Computed values

| compound | symmetry | system | functional | remark | work function Φ [eV] |
|---|---|---|---|---|---|
| (110) Ir₂PdGa₃ surface | P4/mmm | 8.2 Å thick layer | HSE06 | - | 4.91 |
| (100) ScPdAuAg surface | I4̄m2 | 8.0 Å thick layer | HSE06 | - | 4.09 |
| (010) IrCo₅Al₆ surface | Cmmm | 18.2 Å thick layer | HISS | - | 4.73 |
| (110) Mg₄Au₃Ga surface | P4/mmm | 9.3 Å thick layer | LDA | - | 4.23 |
| (110) ordered Hf₀.₅Zr₀.₅Ge surface | Pmc2₁ | 9.4 Å thick layer | r2SCAN+SOC | - | 3.23 |
| (001) SrMg₄ surface | I4/m | 10.6 Å thick layer | PBEsol | - | 3.33 |
| (101) La₂SbO₂ surface | I4/mmm | 7.7 Å thick layer | OFR2 | doubtful: the cells may differ in a second way, such as a distortion that only some of them made, so their differences needn't come from the stated change | 1.78 |
| (100) SrMg₂AuGa surface | I4mm | 8.9 Å thick layer | PBEsol | - | 3.45 |
| (101̄0) Hf₆GaSb₂ surface | P6̄2m | 13.0 Å thick layer | PBEsol | - | 3.91 |
| (101̄0) RhPt₂Ga₂ surface | P3̄m1 | 10.7 Å thick layer | PBEsol | - | 4.71 |
| (100) V₅Ru₂Fe surface | I4/mmm | 4.1 Å thick layer | HISS | - | 4.53 |
| (110) AgAuPdSn surface | F4̄3m | 13.8 Å thick layer | r2SCAN+rVV10 | - | 4.61 |
| Sr3YZn4 | P4/mmm | (110) surface, 5.3 Å film | r2SCAN | - | 2.76 |
| (110) Mo₅Ag surface | C2/m | 7.7 Å thick layer | BEEF-vdW | - | 4.16 |
| (110) Rb₂TcCl₂I₄ surface | C2/m | 12.2 Å thick layer | PBEsol | - | 5.18 |
| Zr₂C (dizirconium carbide) | - | (001) surface slab, approx. thickness 9 Å, Hf instead of the outermost Zr | r2SCAN | - | 3.65 |